Formula	Case	Functional	Remark	Photon energy at which the O K-edge absorption cross section first reaches 0.25 Mb [eV]	Absorption-weighted mean photon energy ⟨E⟩ at the O K edge from 528 to 548 eV [eV]	Position of the 1st of 3 absorption peaks at the O K edge [eV]	Absorption peak position E_peak at the O K edge (peak 2 of 3) [eV]	O K-edge XAS peak energy E_peak (3rd of 3) [eV]
amorphous InGaZnO4 of low density (4.75 g/cm³)	O atom (neighbours Ga at 1.77 Å (which has 4 O), Zn at 1.94 Å (4 O), Zn at 1.96 Å (3 O)), defect-free, quenched sample 7, 1 eV broadening, energy scale calibrated to ZnO's measured peak	r²SCAN with a full core hole	such values missed their lab check; a learned potential made the glass	531.79	538.49	533.9	536.9	539.0